First-principles data

crystal; system; method; remark; result
wurtzite-type GaN with erbium substituted on 25% of the cation sites; fully relaxed, single Ga36Er12N48 SQS, single domain; r2SCAN+rVV10; not checked against measurements; "piezoelectric stress coefficient e33 1.58 C/m²; piezoelectric stress coefficient e31 -0.61 C/m²; piezoelectric stress coefficient e15 -0.32 C/m²; effective piezoelectric stress coefficient e31,f of a clamped film -1.34 C/m²"
ZrO2:Er (Pca2₁, 18.8% cation-site substitution, 4.69% of O sites vacant for charge balance); zero external stress, one Zr26Er6O61 SQS supercell, one domain, index 1 for the long axis and 3 for the polar axis, pointing along P relative to fluorite; HSE06 hybrid DFT; "not checked against measurements; the polar phase is strongly distorted; a more distorted form of the stress-free polar phase is lower"; "piezoelectric stress coefficient e33 0.14 C/m²; piezoelectric stress coefficient e31 0.48 C/m²; piezoelectric stress coefficient e32 -0.22 C/m²; piezoelectric stress coefficient e15 0.20 C/m²; piezoelectric stress coefficient e24 0.76 C/m²"
ZrO2:Cr (Pca2₁, 18.8% cation-site substitution, 4.69% of O sites vacant for charge balance); zero external stress, one Zr26Cr6O61 SQS supercell, one domain, index 1 for the long axis and 3 for the polar axis, pointing along P relative to fluorite; r2SCAN meta-GGA; "not checked against measurements; the polar phase is strongly distorted"; "piezoelectric stress coefficient e33 -1.52 C/m²; piezoelectric stress coefficient e31 -0.53 C/m²; piezoelectric stress coefficient e32 -0.82 C/m²; piezoelectric stress coefficient e15 -0.04 C/m²; piezoelectric stress coefficient e24 0.60 C/m²"
wurtzite-structure AlN with an overall cation-site In fraction of 8.33% and the dopants placed only in every other basal plane; variable-cell relaxation to zero stress, Al44In4N48 supercell, single-domain state; r2SCAN meta-GGA; not checked against measurements; "piezoelectric stress coefficient e33 1.38 C/m²; piezoelectric stress coefficient e31 -0.57 C/m²; piezoelectric stress coefficient e15 -0.32 C/m²; effective piezoelectric stress coefficient e31,f of a clamped film -0.96 C/m²"
Hf0.75Zr0.25O2:La (Pca2₁, 12.5% cation-site substitution, 3.12% of O sites vacant for charge balance); zero external stress, one Hf21Zr7La4O62 SQS supercell, one domain, index 1 for the long axis and 3 for the polar axis, pointing along P relative to fluorite; r2SCAN+rVV10; "not checked against measurements; functionals disagree widely"; piezoelectric stress coefficient e33 0.04 C/m²
wurtzite-type Al0.75Sc0.25N with gallium substituted on 8.33% of the cation sites; (0001) film, -2% epitaxial strain, one Al32Sc12Ga4N48 SQS supercell, single-domain state; r2SCAN+rVV10; not checked against measurements; "piezoelectric stress coefficient e33 1.55 C/m²; piezoelectric stress coefficient e31 -0.75 C/m²; piezoelectric stress coefficient e15 -0.42 C/m²; effective piezoelectric stress coefficient e31,f of a clamped film -1.43 C/m²"
wurtzite Al0.67Sc0.33N:Ca (6.25% of cation sites) with compensating N vacancies (2.08% of N sites); fully relaxed, single Al29Sc16Ca3N47 SQS, single domain; r2SCAN+rVV10; not checked against measurements; "piezoelectric stress coefficient e33 2.47 C/m²; piezoelectric stress coefficient e31 -0.61 C/m²; piezoelectric stress coefficient e15 -0.32 C/m²; effective piezoelectric stress coefficient e31,f of a clamped film -2.12 C/m²"
Ta/N co-substituted polar orthorhombic ZrO2, Ta at 12.5% of the cation sublattice and N at 6.25% of the anion sublattice; zero external stress, one Zr28Ta4O60N4 SQS supercell, one domain, index 1 for the long axis and 3 for the polar axis, pointing along P relative to fluorite; r2SCAN+rVV10; not checked against measurements; "piezoelectric stress coefficient e33 -1.48 C/m²; piezoelectric stress coefficient e31 -2.02 C/m²; piezoelectric stress coefficient e32 -1.95 C/m²; piezoelectric stress coefficient e15 -0.36 C/m²; piezoelectric stress coefficient e24 0.81 C/m²"
wurtzite GaN co-doped with Sr (25% of cation sites) and Zr (25% of cation sites); fully relaxed, single Ga24Sr12Zr12N48 SQS, single domain; r2SCAN+rVV10; not checked against measurements; "piezoelectric stress coefficient e33 1.61 C/m²; piezoelectric stress coefficient e31 -0.27 C/m²; piezoelectric stress coefficient e15 -0.35 C/m²; effective piezoelectric stress coefficient e31,f of a clamped film -1.25 C/m²"
wurtzite GaN co-doped with Ca (8.33% of cation sites) and Zr (8.33% of cation sites); (0001) film, +2% epitaxial strain, one Ga40Ca4Zr4N48 SQS supercell, single-domain state; DFT-LDA; not checked against measurements; "piezoelectric stress coefficient e33 1.60 C/m²; piezoelectric stress coefficient e31 -0.35 C/m²; piezoelectric stress coefficient e15 -0.23 C/m²; effective piezoelectric stress coefficient e31,f of a clamped film -0.98 C/m²"
wurtzite AlN with La on 8.33% of the cation sites, with the dopants filling adjacent basal planes in turn; stress-free, Al44La4N48 cell, single domain; DFT (PBEsol); not checked against measurements; "piezoelectric stress coefficient e33 1.69 C/m²; piezoelectric stress coefficient e31 -0.58 C/m²; piezoelectric stress coefficient e15 -0.50 C/m²; effective piezoelectric stress coefficient e31,f of a clamped film -1.18 C/m²"
Al-doped ferroelectric orthorhombic HfO2 (Pca2_1) with 12.5% of the cations substituted, the dopants clustered on neighboring sites and charge-compensating vacancies on 3.12% of the O sites; zero external stress, Hf28Al4O62 periodic cell, one domain, index 1 for the long axis and 3 for the polar axis, pointing along P relative to fluorite; r2SCAN meta-GGA; not checked against measurements; "piezoelectric stress coefficient e33 -1.41 C/m²; piezoelectric stress coefficient e31 -1.69 C/m²; piezoelectric stress coefficient e32 -1.05 C/m²; piezoelectric stress coefficient e15 -0.28 C/m²; piezoelectric stress coefficient e24 0.45 C/m²"
Hf0.75Zr0.25O2:Al (Pca2₁, 12.5% cation-site substitution, 3.12% of O sites vacant for charge balance); zero external stress, one Hf21Zr7Al4O62 SQS supercell, one domain, index 1 for the long axis and 3 for the polar axis, pointing along P relative to fluorite; DFT (PBEsol); not checked against measurements; "piezoelectric stress coefficient e33 -2.28 C/m²; piezoelectric stress coefficient e31 -1.97 C/m²; piezoelectric stress coefficient e32 -1.53 C/m²; piezoelectric stress coefficient e15 -0.19 C/m²; piezoelectric stress coefficient e24 0.60 C/m²"
wurtzite-type GaN with neodymium substituted on 25% of the cation sites; fully relaxed, single Ga36Nd12N48 SQS, single domain; DFT-LDA; not checked against measurements; "piezoelectric stress coefficient e33 1.30 C/m²; piezoelectric stress coefficient e31 -0.70 C/m²; piezoelectric stress coefficient e15 -0.44 C/m²; effective piezoelectric stress coefficient e31,f of a clamped film -1.27 C/m²"
polar orthorhombic (Pca21) HfO2 with Y on 3.12% of the cation sites and Nb on 3.12% of the cation sites; zero external stress, one Hf30YNbO64 SQS supercell, one domain, index 1 for the long axis and 3 for the polar axis, pointing along P relative to fluorite; DFT-LDA; not checked against measurements; "piezoelectric stress coefficient e33 -1.49 C/m²; piezoelectric stress coefficient e31 -1.34 C/m²; piezoelectric stress coefficient e32 -1.38 C/m²; piezoelectric stress coefficient e15 -0.17 C/m²; piezoelectric stress coefficient e24 0.73 C/m²"
ferroelectric orthorhombic (Pca2_1) HfO2 with 1.56% uncompensated oxygen vacancies (per O site); monodomain (001) film under 0% biaxial epitaxial strain, Hf32O63 cell, long axis along 1, polarization (relative to fluorite) along 3; DFT (PBEsol); not checked against measurements; "piezoelectric stress coefficient e33 -1.45 C/m²; piezoelectric stress coefficient e31 -1.44 C/m²; piezoelectric stress coefficient e32 -1.38 C/m²; piezoelectric stress coefficient e15 -0.21 C/m²; piezoelectric stress coefficient e24 0.68 C/m²"
wurtzite-type AlN with scandium substituted on 16.7% of the cation sites; (0001) film, 0% epitaxial strain, one Al40Sc8N48 SQS supercell, single-domain state; r2SCAN+rVV10; not checked against measurements; "piezoelectric stress coefficient e33 1.99 C/m²; piezoelectric stress coefficient e31 -0.69 C/m²; piezoelectric stress coefficient e15 -0.29 C/m²; effective piezoelectric stress coefficient e31,f of a clamped film -1.56 C/m²"
wurtzite AlN co-doped with Mg (16.7% of cation sites) and Ta (8.33% of cation sites); (0001) film, -3% epitaxial strain, one Al36Mg8Ta4N48 SQS supercell, single-domain state; DFT (PBEsol); not checked against measurements; "piezoelectric stress coefficient e33 1.19 C/m²; piezoelectric stress coefficient e31 -0.74 C/m²; piezoelectric stress coefficient e15 -0.52 C/m²; effective piezoelectric stress coefficient e31,f of a clamped film -1.15 C/m²"
wurtzite-type Al0.75Sc0.25N with lanthanum substituted on 8.33% of the cation sites; (0001) film, -3% epitaxial strain, one Al32Sc12La4N48 SQS supercell, single-domain state; DFT-LDA; not checked against measurements; "piezoelectric stress coefficient e33 1.96 C/m²; piezoelectric stress coefficient e31 -0.77 C/m²; piezoelectric stress coefficient e15 -0.73 C/m²; effective piezoelectric stress coefficient e31,f of a clamped film -1.70 C/m²"
wurtzite-type Al0.67Sc0.33N with gallium substituted on 25% of the cation sites; fully relaxed, single Al20Sc16Ga12N48 SQS, single domain; r2SCAN+rVV10; not checked against measurements; "piezoelectric stress coefficient e33 2.21 C/m²; piezoelectric stress coefficient e31 -0.68 C/m²; piezoelectric stress coefficient e15 -0.26 C/m²; effective piezoelectric stress coefficient e31,f of a clamped film -1.99 C/m²"
polar orthorhombic (Pca21) HfO2 with N on 3.12% of the anion sites and F on 3.12% of the anion sites; stress-free, Hf32O60N2F2 cell, single domain, axis 1 the long one and 3 along the polarization as counted from fluorite; r2SCAN+rVV10; not checked against measurements; "piezoelectric stress coefficient e33 -1.11 C/m²; piezoelectric stress coefficient e31 -1.50 C/m²; piezoelectric stress coefficient e32 -1.36 C/m²; piezoelectric stress coefficient e15 -0.23 C/m²; piezoelectric stress coefficient e24 0.58 C/m²"
Hf0.5Zr0.5O2 (Pca2₁) doped with Ce at 18.8% of the cation sublattice; zero external stress, one Hf13Zr13Ce6O64 SQS supercell, one domain, index 1 for the long axis and 3 for the polar axis, pointing along P relative to fluorite; DFT-LDA; not checked against measurements; "piezoelectric stress coefficient e33 -1.37 C/m²; piezoelectric stress coefficient e31 -0.44 C/m²; piezoelectric stress coefficient e32 -1.14 C/m²; piezoelectric stress coefficient e15 0.01 C/m²; piezoelectric stress coefficient e24 0.79 C/m²"
polar orthorhombic (Pca21) Hf0.25Zr0.75O2 with Ge on 3.12% of the cation sites; stress-free, one quasi-random Zr24Hf7GeO64 cell, single domain, axis 1 the long one and 3 along the polarization as counted from fluorite; DFT-LDA; not checked against measurements; "piezoelectric stress coefficient e33 -1.76 C/m²; piezoelectric stress coefficient e31 -1.44 C/m²; piezoelectric stress coefficient e32 -1.70 C/m²; piezoelectric stress coefficient e15 -0.22 C/m²; piezoelectric stress coefficient e24 0.83 C/m²"
wurtzite-type Al0.75Sc0.25N with yttrium substituted on 4.17% of the cation sites; fully relaxed, single Al34Sc12Y2N48 SQS, single domain; DFT-LDA; not checked against measurements; "piezoelectric stress coefficient e33 2.50 C/m²; piezoelectric stress coefficient e31 -0.79 C/m²; piezoelectric stress coefficient e15 -0.32 C/m²; effective piezoelectric stress coefficient e31,f of a clamped film -2.31 C/m²"